DFT results

Nb-Au compound NbAu$_2$ [P6/mmm, #191], element: Au by PBEsol, harmonic → one-dimensional root mean square displacement of gold atoms at 298 K (PBEsol) 0.069 Å
Th-Au-Cd compound Th$_2$Au$_2$Cd [P4/mbm, #127], element: Au by PBEsol, harmonic → one-dimensional root mean square displacement of gold atoms at 298 K (PBEsol) 0.093 Å
NaAu2 [Fd-3m], element: Au by PBEsol, harmonic → one-dimensional root mean square displacement of gold atoms at 298 K (PBEsol) 0.096 Å
ScAuSi (scandium gold silicide) [P6$_3$mc, #186], element: Au by PBEsol, harmonic → one-dimensional root mean square displacement of gold atoms at 298 K (PBEsol) 0.082 Å
ScAuGe (scandium gold germanide) [P-6m2, #187], element: Au by PBEsol, harmonic → one-dimensional root mean square displacement of gold atoms at 298 K (PBEsol) 0.082 Å
Pt-Au compound PtAu$_4$ [I4/m, #87], element: Au by PBEsol, harmonic → one-dimensional root mean square displacement of gold atoms at 298 K (PBEsol) 0.086 Å
TaAu2 [I4/mmm], element: Au by PBEsol, harmonic → one-dimensional root mean square displacement of gold atoms at 298 K (PBEsol) 0.072 Å